formula  system  method  remark  ²³Na quadrupolar coupling constant C_Q [MHz]  Voronoi atomic spin population ρ [electrons]
B1 MgO  sodium-for-magnesium substitution paired with a titanium-for-magnesium substitution, charge 0, spin 1/2, about Cs symmetry, nucleus: Na with 6 O at 2.19 to 2.24 Å, part of the defect, 2.97 Å from the atom with the most spin  PBEsol on HSE06 geometries  -  -0.50  0.002
tetragonal SrTiO3  sodium-for-strontium substitution paired with a sodium-for-strontium substitution, charge -1, spin 1/2, about C1 symmetry, nucleus: Na with 11 O at 2.60 to 2.97 Å, part of the defect, 6.19 Å from the atom with the most spin  r2SCAN on HSE06 geometries  this charge is never the stable one; some of the distortion may be the host's own  0.44  0.000